Calculated properties

A-type lanthanum(III) oxide, N_O-F_O pair, charge -2, on the O site with 6 La at 2.73 Å and the O site with 4 La at 2.37 to 2.45 Å, atom: N with 4 La at 2.26 to 2.44 Å, part of the defect
functional: HSE06 ΔSCF on r2SCAN geometries
remark: such values missed their lab check
N 1s core-level binding energy shift relative to substitutional N on the O site in charge state -1: -0.32 eV

amorphous oxide with a metal composition of In:Ga:Zn = 2:1:1, O atom (bonded to 1 In, 1 Ga and 1 Zn; to 1 In, 2 Ga and 1 Zn without the defect; 2.19 Å from the defect) at an O vacancy holding one H (charge +1; as H on metal; the missing O was bonded to 1 In and 2 Ga; nearest metals Ga at 1.7 Å, Ga at 2.2 Å, In at 2.3 Å, In at 3.0 Å and Zn at 3.4 Å)
functional: LAK on r2SCAN geometries
remark: such values missed their lab check; a learned potential made the glass
¹⁷O quadrupole coupling constant (C_Q): 4.79 MHz

α-Al2O3 (R-3c), Ga on Al's site next to Ga on Al's site, charge -1, spin 1/2, about C1 symmetry, nucleus: O with 3 Al at 1.81 to 1.93 Å, 2.27 Å from the atom with the most spin
functional: PBEsol on HSE06 geometries
remark: this charge is never the stable one
a_iso(¹⁷O): -57.5 MHz
electron–nuclear dipolar coupling constant T for ¹⁷O (A∥ = A_iso + 2T): -5.36 MHz
electric quadrupole interaction constant eQV_zz/h of O-17: 2.11 MHz
Voronoi spin population of the atom: 0.042 electrons

amorphous InGaZnO4 cooled from the melt at 270 K/ps, Zn atom (bonded to 4 O; 3.61 Å from the defect) at an O vacancy with one H 3.5 Å away (charge -1; as H on metal; the missing O was bonded to 1 In and 3 Zn; the metals nearest to the vacant site are In at 1.6 Å, In at 1.8 Å, Zn at 2.0 Å, Zn at 3.6 Å and In at 3.9 Å)
functional: DFT-r2SCAN
remark: such values missed their lab check; a learned potential made the glass; metals trap two of the electrons, and in HSE06 such forms are almost never as stable as charge +1; includes a lasting rearrangement of the glass
⁶⁷Zn quadrupole coupling constant (C_Q): 41.7 MHz
asymmetry η_Q of the quadrupole coupling tensor: 0.31

an intermediate of the gas-phase insertion RhCl(CO)2 + GeH2 → Rh(GeH2Cl)(CO)2, singlet, with both the old and the new bonds, off the path
functional: PBE0-D3(BJ)//ωB97X-D3(BJ)
remark: not checked against measurements
enthalpy relative to the separated reactants at 298 K: -222.1 kJ mol⁻¹

amorphous Ga-Zn oxide (Ga:Zn = 5:1), O atom (bonded to 2 Ga and 1 Zn; 1.90 Å from the defect) at interstitial H (charge -1; as a hydroxyl; nearest metals Ga at 2.3 Å, Ga at 2.3 Å, Zn at 3.0 Å, Ga at 3.0 Å and Ga at 3.1 Å)
functional: LAK on r2SCAN geometries
remark: such values missed their lab check; a learned potential made the glass; the structure isn't a minimum in HSE06; metals trap two of the electrons
¹⁷O quadrupole coupling constant (C_Q): 5.93 MHz

non-crystalline In-Ga oxide of metal composition In:Ga = 1:5, O atom (of a hydroxyl; neighbours Ga at 1.86 Å (which has 4 O), In at 2.11 Å (6 O); H at 1.001 Å; 1.0 Å from the defect) at interstitial H (charge -1; as a hydroxyl; nearest metals Ga at 2.2 Å, Ga at 2.3 Å, In at 2.7 Å, Ga at 3.3 Å and Ga at 3.6 Å)
functional: HSE06 on r2SCAN geometries
remark: such values missed their lab check; a learned potential made the glass; the structure isn't a minimum in HSE06; it may ionize in a larger cell; metals trap two of the electrons, and in HSE06 such forms are almost never as stable as charge +1; the sign means little, as η is near 1
¹⁷O quadrupole coupling constant (C_Q): 5.48 MHz
asymmetry η_Q of the quadrupole coupling tensor: 0.89

aqueous conversion of [In(C2H3O2)3(H2O)3] (octahedral, singlet, ligand bound by 3 carboxyl O) to [In(C2H3O2)3(H2O)2] (pentagonal bipyramidal, singlet, ligand bound by 5 carboxyl O), balanced by liquid water; ligand, in any protonation state: acetate
functional: ωB97M-V/SMD//B3LYP-D4 with no outer waters
remark: not checked against measurements
standard Gibbs energy change at 25 °C: -6.3 kJ mol⁻¹

cubic indium sesquioxide, V_In-Mo_In pair, charge +1, spin 1/2, on the In site with 6 O at a mean 2.18 Å and the In site with 6 O at a mean 2.19 Å, about C1 symmetry, nucleus: In with 6 O at 2.13 to 2.22 Å, 4.16 Å from the atom with the most spin
functional: DFT-HSE06
remark: this charge is never the stable one; the isotropic part lacks core polarization
isotropic hyperfine coupling constant a_iso for ¹¹⁵In: -17.6 MHz
anisotropic ¹¹⁵In hyperfine interaction constant b (A∥ = a + 2b): 0.71 MHz

zinc blende boron nitride, B_i center, spin magnetic moments of 1 and 0 μB in charge states 0 and -1, respectively
functional: HISS
remark: such values missed their lab check
structural relaxation energy of the q = 0 state from the atomic positions of the q = -1 state: 0.56 eV
Huang–Rhys factor for lattice relaxation after the charge-state change -1 → 0, evaluated in charge state 0: 4.0
accepting-mode phonon energy ħΩ for charge state 0, along the 0/-1 configuration coordinate: 133 meV
structural relaxation energy of the q = -1 state from the atomic positions of the q = 0 state: 0.55 eV
Huang–Rhys factor for lattice relaxation after the charge-state change 0 → -1, evaluated in charge state -1: 3.9
accepting-mode phonon energy ħΩ for charge state -1, along the 0/-1 configuration coordinate: 134 meV

interstitial O2 in an amorphous In–Ga–Zn oxide with atomic ratio In:Ga:Zn = 1:3:2, average over sites adjacent to voids
functional: DFT-r2SCAN
remark: a learned potential made the glass; not checked against measurements, and a related check on crystals missed
effective correlation energy U_eff: 0.04 eV

the reaction H2* → 2 H* on Al-terminated Al3Ti(110) precovered with 17.1 Al per nm², 1.4 nm² cell
functional: r2SCAN+rVV10//rev-vdW-DF2
remark: the same calculation in rev-vdW-DF2 missed its lab check on clean surfaces' barriers; DFT didn't follow the whole path; the clean surface's value is doubtful; it binds differently on the clean surface
change in apparent activation energy relative to the clean surface, both measured from the gas phase: 0.62 eV

NH2/NH-terminated β-Si3N4(0001) (6.0 NH2 nm⁻², 6.0 NH nm⁻²), band of the Si-N stretch of NH2 bonded to Si (the higher in wavenumber of 2 such; 2 modes per cell) at the reacting site after the step N-H* + Hf(NMe2)4 → N-Hf(NMe2)3* + HNMe2, computational cell 1.5 nm² in area
functional: DFT-PBEsol
remark: the product may have lower forms
d_avg of the bonds involved in the stretching mode: 1.721 Å

non-crystalline In-Ga oxide of metal composition In:Ga = 2:1, In atom (bonded to 6 O; 1.81 Å from the defect) at an O vacancy (charge +2; the missing O was bonded to 2 In and 2 Ga; nearest metals In at 1.8 Å, Ga at 2.1 Å, In at 2.2 Å, Ga at 2.6 Å and Ga at 3.4 Å)
functional: LAK on r2SCAN geometries
remark: such values missed their lab check, which had only other elements; a learned potential made the glass; includes a lasting rearrangement of the glass
¹¹⁵In nuclear quadrupole coupling constant (C_Q): 158 MHz

4H-silicon carbide, Mg_Si-Al_Si pair, 4H polytype, charge -1, spin 1, on the hexagonal site of Si and the quasi-cubic site of Si, about Cs symmetry, nucleus: C with 3 Si at 1.82 to 1.84 Å and 1 Mg at 2.08 Å, 3.4 Å from the atom with the most spin, mean of 2 alike
functional: DFT-HSE06
isotropic ¹³C hyperfine coupling constant: 6.91 MHz
¹³C anisotropic hyperfine parameter b (A∥ = a + 2b): 5.31 MHz
Voronoi spin population of the atom: 0.112 electrons
PAW-sphere s spin population of the atom: 0.004 electrons
local p-channel spin population (PAW-sphere projection): 0.064 electrons

Hf(HI)NI3(ads) on HfN(100) with Hf/N termination
functional: optB88-vdW//rev-vdW-DF2
remark: the same calculation in rev-vdW-DF2 missed its lab check
energy of formation from Hf(s), HI(g), NH3(g) and H2(g): -9.32 eV

t-HfO2 (101) slab in vacuum (P42/nmc, 6 cation layers), indexed on a 3.6 × 3.6 × 5.2 Å cell, bare, doped with 1 N for O and 1 F for O per 45 Å² cell, dopants in the second cation layer
functional: r2SCAN+rVV10
remark: not checked against measurements; includes the doped film's leaving its phase
layer-resolved mean bond-vector change on doping, cation layer 1 from the dopant side: 0.49 Å
layer-resolved mean bond-vector change on doping, cation layer 2 from the dopant side: 0.50 Å
layer-resolved mean bond-vector change on doping, cation layer 3 from the dopant side: 0.49 Å
layer-resolved mean bond-vector change on doping, cation layer 4 from the dopant side: 0.49 Å
layer-resolved mean bond-vector change on doping, cation layer 5 from the dopant side: 0.50 Å
layer-resolved mean bond-vector change on doping, cation layer 6 from the dopant side: 0.50 Å

Si (Fd-3m) substitutionally doped with 1.5×10²¹ cm⁻³ Ti (3.12 at.%), neutral dopants arranged periodically, fixed undoped r2SCAN cell, without spin-orbit interaction
functional: HSE06 on r2SCAN geometries
remark: not checked against measurements
mean energy of the third-lowest Ti d level in the conduction band (above the valence band edge): 3.51 eV
bottom of the third-lowest Ti d level in the conduction band (above the valence band edge): 3.45 eV
top of the third-lowest Ti d level in the conduction band (above the valence band edge): 3.57 eV
filling of the third-lowest Ti d level in the conduction band: 0.0 %
share on Ti of the third-lowest Ti d level in the conduction band: 44 %

surface-bound atomic chlorine on titanium (0001), chlorine in the energetically favored site, area density 1.9 nm⁻²
functional: RPBE on rescaled rev-vdW-DF2 geometries
remark: the same calculation in rev-vdW-DF2 missed its lab check on pure metals; magnetic, but relaxed without spin
adsorption energy of Cl referenced to gaseous HCl minus ½ H2, negative if exothermic: -2.42 eV

SH-treated Si dangling bond (N3 back-bonded) near the Si3N4/GaN interface on the polar faces, depth 5.1 Å in a-Si3N4 from interface 2 with the N face (000-1) of GaN
functional: DFT-HSE06
remark: one site in one model; the site was built around H, so may be tight; a lower structure may be missing; the passivant also bonds to other atoms; its rebonding leaves an atom further out short of a bond; its depth differs with its charge; not checked against measurements
SH dissociation energy to the free SH radical, Fermi level at the valence-band edge of GaN: 4.37 eV
E_bind (gas-phase SH radical reference, >0 = bound), E_F at midgap of GaN: 2.75 eV

Al(CH3)ClF(ads) on RuAl(110) with Al/Ru termination
functional: detailed balance with unit sticking on optB88-vdW//rev-vdW-DF2
remark: the same calculation in rev-vdW-DF2 missed its lab check on binding energies
log10 of the desorption rate constant in s⁻¹ at 200 °C: -2.7
log10 of the desorption rate constant in s⁻¹ at 300 °C: 0.8
log10 of the desorption rate constant in s⁻¹ at 400 °C: 3.2

ordered Hf0.5Zr0.5O2 (No. 7), Y_Zr center, spin magnetic moments of 1 and 0 μB in charge states 0 and -1, respectively
functional: DFT-HSE06
remark: the same atoms are lower as another defect; such energies were too low in their lab check
photon energy of vertical emission on electron capture at charge 0, if radiative: 3.69 eV

a 4-layer stack of GaS in AbbA CaaC AccA CbbC stacking, sites lettered from the bottom, anions in capitals
functional: rev-vdW-DF2
remark: not checked against measurements
interlayer distance between the facing atomic planes of layers 1 and 2 from the bottom: 3.110 Å
interlayer distance between the facing atomic planes of layers 2 and 3 from the bottom: 3.135 Å
interlayer distance between the facing atomic planes of layers 3 and 4 from the bottom: 3.110 Å

reaction [Sb(OH)6]⁻(aq) + C3H4O4(aq) ⇌ [Sb(C3H2O4)(OH)4]⁻(aq) + 2 H2O, ligand, in any protonation state: malonate
functional: LC-ωPBE-D3(BJ)/SMD//B3LYP-D4 with no outer waters
remark: not checked against measurements, and ωB97M-V/SMD's mean absolute error on binding constants is 9.3 log units
log K_eq at 25 °C: 6.7